Simulation summary

The band of the symmetric C-H stretch of CH3 bonded to Si (3 modes per cell) at the reacting site before the step O-SiMe3* + Si2Cl6 → O-Si(SiCl3)Cl2* + SiMe3Cl (earlier: SiMe3(NMe2) binds at O-H and loses NMe2 as HNMe2; SiCl3 = trichlorosilyl) on alpha-cristobalite SiO2 (101) surface carrying 4.9 × 10¹⁴ single silanols/cm² (1.6 nm² cell) was studied in r²SCAN+rVV10, where its mean length of the stretching bonds equals 1.095 Å and its Cartesian force constant between the bond's two atoms (along the bond) equals 30.0 eV/Å².

Within RPBE on r²SCAN geometries, an Pt atom inserted into amorphous W50Si20N30 (relaxed from the largest voids, mean over sites) (remark: the same calculation in r2SCAN missed its lab check; a learned potential made the glass; single hops understate the barrier to diffusion) is found to have a barrier of the easiest single hop of 1.46 eV and a solution energy at the easiest hop's saddle (against bulk Pt) of 1.38 eV.

Within r2SCAN meta-GGA, an O atom (neighbours In at 2.03 Å (which has 5 O), In at 2.07 Å (5 O), In at 2.13 Å (5 O); 3.86 Å from the defect) at an O vacancy with one H 2.3 Å away (charge -1; as H on metal; the missing O was bonded to 1 In and 2 Zn; the metals nearest to the vacant site are Zn at 1.5 Å, Zn at 1.6 Å, In at 1.8 Å, In at 3.0 Å and In at 3.7 Å) in amorphous In-Zn oxide (In:Zn = 5:1) (remark: not checked against measurements; a learned potential made the glass; it may ionize in a larger cell; metals trap two of the electrons, and in HSE06 such forms are almost never as stable as charge +1; without the cell's charged background, about 0.2 eV higher per unit of positive charge; with the core hole its sign may differ) is found to have an initial-state O 1s binding-energy shift (relative to its element's mean in the defect-free film) of -0.13 eV and an initial-state O 1s binding-energy shift (relative to the same atom without the defect) of -0.49 eV.

Within r2SCAN meta-GGA, a Ga atom (with a share of the trapped electrons; neighbours O at 1.82, 1.85, 1.90 and 1.91 Å; nearest metal Ga at 2.80 Å; 2.4 Å from the defect) at an O vacancy (charge 0; the missing O was bonded to 3 Ga; nearest metals Ga at 1.5 Å, Ga at 1.8 Å, Ga at 2.4 Å, Zn at 3.2 Å and Ga at 3.5 Å) in a-Ga-Zn-O (cation ratio Ga:Zn = 5:1) (remark: not checked against measurements; a learned potential made the glass; with the core hole its sign may differ) is found to have an initial-state Ga 1s binding-energy shift (relative to its element's mean in the defect-free film) of 0.15 eV and an initial-state Ga 1s binding-energy shift (relative to the same atom without the defect) of 0.11 eV.

O interstitial (O_i) near the interface, m-HfO2(001) on a-SiO2 (5.5 Å into the amorphous SiO2 from interface 1, bonded to 1 O at charge +2, bonded to 2 Si at charge -2, Fermi level at the VBM of monoclinic HfO2, against O2 molecules) was studied in r2SCAN meta-GGA (remark: one site in one model; includes a wider rearrangement of the stack; the defect moves or rebonds away from this site; its depth differs with its charge; not checked against measurements), where its formation energy (charge +2) equals -1.41 eV.

Within r2SCAN meta-GGA, Co substituting for Ni at the coincidence interface of NiAl(110) with Si-terminated 3C-SiC(111) (one solute atom per 1.16 nm², matched at 10:14 surface cells, rotated by 10.9°, SiC strained by 1.4% and -0.6%) (remark: not checked against measurements; an idealized interface, with no sites tried inside the SiC; includes a transfer of charge that parted faces wouldn't have) is found to have a free-surface segregation energy from a substitutional site in bulk NiAl (negative if bound) (solute on the SiC fracture surface) of 1.24 eV.

An O vacancy holding one H (charge 0; as H on metal; the missing O was bonded to 2 Ga and 2 Zn; nearest metals Ga at 1.7 Å, Zn at 2.5 Å, Ga at 2.9 Å, In at 3.3 Å and Zn at 3.5 Å) in a-InGaZnO4 (low density, 5.24 g/cc) was studied in HSE06 hybrid DFT (remark: not checked against measurements; a learned potential made the glass), where its energy relative to the mean of the two neighbouring charge states (positive if this form is never stable) equals 0.51 eV.

The Ru interstitial in wurtzite AlN (space group P63mc, #186) (charge +2, no free-carrier scattering, 1e20 defects/cm³, averaged over directions) was studied in PBEsol (partly with r²SCAN force constants) + T-matrix and Boltzmann transport (remark: the same calculation in r2SCAN missed its lab check on dopants that give free carriers; the defect's scattering is probably a little low), where its lattice thermal conductivity at 300 K (with only the defect's force-constant change, as if it had no mass) equals 170 W/(m K).

the reaction HfH(NH2)Cl* → Hf(NH2)Cl* + H* on Hf/N-terminated HfN(100) was studied in optB88-vdW//rev-vdW-DF2 (remark: the same calculation in rev-vdW-DF2 missed its lab check), where its activation barrier from the adsorbed reactant equals 0.69 eV.

substitutional carbon (C_O) near the interface in an amorphous HfO2-on-In3GaZn2O8 stack, both layers amorphous (0.5 Å into the amorphous In3GaZn2O8 from interface 1) was studied in TASK (remark: one site in one model; the glass itself may hold the carrier; the defect moves or rebonds away from this site; includes a wider rearrangement of the stack; the same calculation in HSE06 missed its lab check), where its transition level above valence band of amorphous In3GaZn2O8 (+6/+2) equals 1.78 eV.

Within optB88-vdW//rev-vdW-DF2, CH3C(CH2)CH3* → CH3C(CH2)CH2* + H* on Al/Cu-terminated η2-CuAl(001) (axes b < c < a) (remark: the same calculation in rev-vdW-DF2 missed its lab check) is found to have an activation barrier from the adsorbed reactant of 1.26 eV and an energy of the transition state relative to the gas-phase reactant of 0.01 eV.

S on O's site next to Ti on Hf's site in monoclinic HfO2 (space group P21/c) (charge 0, on the O site with 4 Hf at 2.14 to 2.25 Å) was studied in r2SCAN meta-GGA (remark: such values missed their lab check, which had only other elements; the frozen core may make Hf's shifts 10 to 20% too large), where its initial-state Hf 4f binding-energy shift from the perfect crystal (one atom 3.0 Å from the defect's centre) equals -0.11 eV, its initial-state Hf 4f binding-energy shift from the perfect crystal (one atom 3.2 Å from the defect's centre) equals -0.25 eV, its initial-state Hf 4f binding-energy shift from the perfect crystal (one atom 3.4 Å from the defect's centre) equals -0.15 eV and its initial-state Hf 4f binding-energy shift from the perfect crystal (one atom 3.6 Å from the defect's centre) equals 0.17 eV.